Within PET-OMat-S (machine-learned potential), a substitutional Fe impurity at the Ni site (next to 7 Al, 1 Cu and 6 Ni) in Al$_{5}$CuNi$_{6}$ in C2/m, No. 12 (1 in every 12 substituted) is found to have a substitution energy of 0.71 eV.

Within PBEsol, a substitutional Br impurity at the C site in tetragonal YC$_{2}$ in I4/mmm, No. 139 (1 in every 16 substituted) is found to have a substitution energy of 2.30 eV.

Ga$_{4}$Ni$_{2}$CoCa (11$\bar{2}$0) in R$\bar{3}$m, No. 166 (10.0 Å thin film) was studied in PBEsol, where its density of states within about 0.2 eV of the Fermi level equals 0.764 states/eV per atom.

Within HSE06, RhRu$_{5}$Ta$_{2}$ in Amm2, No. 38 is found to have a density of states within about 0.4 eV of the Fermi level of 0.717 states/eV per atom and an energy of mixing from TaRh3 and TaRu3 in the P63/mmc structure of -13.22 meV/atom.

Within r2SCAN, the (100) surface of SrMnGe in P4/nmm (7.9 Å film) is found to have a net moment of 0.96 μB/atom.

Within PET-OMat-S (machine-learned potential), a substitutional Fe impurity at the Ni site in Ni$_{2}$MnSc$_{2}$ in C2/m, No. 12 (1 in every 12 substituted) is found to have a substitution energy of 0.69 eV.

NiAgRb$_{2}$F$_{6}$ (110) in Fm$\bar{3}$m, No. 225 (5.9 Å thin film) was studied in HSE06, where its net moment equals 0.10 μB/atom.

Within mBEEF, a substitutional Ni impurity at the Ir site (next to 12 Ir) in GaIr$_{7}$ in Fm$\bar{3}$m, No. 225 (x_Ni = 3.57%) is found to have a density of states within about 0.4 eV of the Fermi level of 0.782 states/eV per atom.

HfCoFeSi$_{2}$ (100) in I$\bar{4}$m2, No. 119 (5.6 Å thin film) was studied in r2SCAN, where its surface energy equals 2.85 J/m2.

A substitutional Ge impurity at the C site in Nb$_{2}$C in P$\bar{3}$m1, No. 164 (1 in every 9 substituted) was studied in SevenNet-0 (machine-learned potential), where its substitution energy equals 3.38 eV.

A nanosheet of Pt$_{2}$ZrSe$_{4}$Te$_{2}$ in Cm, No. 8 (2-layer stack) was studied in r2SCAN+D3(BJ), where its cleavage energy equals 0.44 J/m2.

The (100) surface of RbLiCl2 in P4/nmm (7.1 Å film) was studied in WC, where its ionization energy equals 6.11 eV.

NbYN$_{2}$O in Pmc2$_{1}$, No. 26 was studied in HSE06, where its lattice constant a equals 3.626 Å, its lattice constant b equals 6.151 Å, its lattice constant c equals 5.787 Å, its density equals 5.811 g/cm³, its mean distance to the nearest neighbour equals 2.013 Å and its mean distance from Nb to its 5 nearest neighbours equals 1.996 Å.

Within LDA, PdSr$_{2}$Ba$_{3}$ in Immm, No. 71 (remark: doubtful: it includes the strain energy of another functional's geometry) is found to have an energy of formation of -0.14 eV/atom.

Within PBEsol, intermetallic ErCoGa$_{5}$ in P4/mmm is found to have a lattice constant a of 4.135 Å and a lattice constant c of 6.688 Å. As measured, it has a = 4.181, c = 6.756 Å (HoCoGa5 type).

Al$_{3}$CuIr$_{2}$Ru$_{2}$ (10$\bar{1}$0) in R$\bar{3}$m, No. 166 (3.6 Å thin film) was studied in HSE06, where its work function equals 4.39 eV.

Neutral antisite Ir on the W sublattice (site 2 of 2) in Rh$_{2}$IrW in Amm2, No. 38 (32 atoms per supercell, pure elements as reference) was studied in TM (remark: doubtful: it includes the strain energy of another functional's geometry), where its defect formation energy equals 1.64 eV.

Within optB88-vdW, Cu$_{2}$ScLuO$_{2}$SeS in Imm2, No. 44 is found to have a mean electron mass of 1.59 m_e.

CuAu$_{4}$Pd$_{3}$ (010) in C2/m, No. 12 (4.0 Å thin film) was studied in EAM (force field), where its surface energy equals 1.35 J/m2.

In$_{5}$Al$_{3}$Pt$_{6}$Si in R3, No. 146 was studied in HSE06, where its energy of formation equals -0.74 eV/atom.

A (001) film of Fe2Pd8Au (about 12 Å thick (on the ordered crystal's own axes)) was studied in PBEsol, where its density of states within about 0.2 eV of the Fermi level equals 0.771 states/eV per atom, its spin polarisation near the Fermi level equals -44.60 % and its largest spin moment on one atom equals 3.391 μB.

RhSbO$_{4}$ in P2$_{1}$/c, No. 14 was studied in r2SCAN+rVV10, where its hole mass (harmonic mean over directions) equals 2.690 m_e.

Within PBEsol, PbFCl-type CeOCl is found to have a net moment of 0.33 μB/atom.

Within PBEsol, ordered Ga$_{0.7}$Al$_{0.3}$ (100) in C2/m, No. 12 (7.4 Å thin film) is found to have a density of states within about 0.2 eV of the Fermi level of 0.414 states/eV per atom.

Within r2SCAN+D4, GaAl5As4Sb2 in P2 is found to have a calculated widest gap near the Fermi level of 1.139 eV and a calculated gap between filled and empty levels of 1.139 eV.

GaPtNb$_{6}$ in I4/mmm, No. 139 was studied in PBEsol, where its elastic constant C33 equals 272.5 GPa, its elastic constant C44 equals 48.41 GPa, its Poisson's ratio (Hill average) equals 0.391, its longitudinal speed of sound in a polycrystal equals 5.013 km/s, its transverse speed of sound in a polycrystal equals 2.120 km/s and its elastic Debye temperature equals 278.4 K.

Within MS0, the neutral N interstitial in VSiSb in P4/nmm, No. 129 (24 atoms per supercell) is found to have a density of states within about 0.4 eV of the Fermi level of 0.321 states/eV per atom.

Within r2SCAN, PbSnSr$_{8}$O$_{12}$ in R$\bar{3}$, No. 148 is found to have an onset of strong absorption (10 per μm) of 3.537 eV, a reflectance at 589 nm of 11.72 %, a refractive index at 589 nm of 2.041, an extinction coefficient at 589 nm of 0.000, a refractive index at 193 nm of 2.093 and an extinction coefficient at 193 nm of 0.935.

Within SG4, the (110) surface of In6PSb5 in C2/m (7.9 Å film) is found to have an electron affinity of 3.87 eV.

CdMg$_{5}$YLa in P4/mmm, No. 123 was studied in HSE06, where its bulk modulus equals 42 GPa.

A substitutional Au impurity at the Pt site (site 2 of 2) in Pt$_{6}$WV in P$\bar{6}$m2, No. 187 (1 in every 18 substituted) was studied in PBEsol, where its density of states within about 0.4 eV of the Fermi level equals 0.814 states/eV per atom.

Within PBEsol, SnTa (001) in P2$_{1}$3, No. 198 (10.8 Å thin film) is found to have a density of states within about 0.2 eV of the Fermi level of 0.483 states/eV per atom.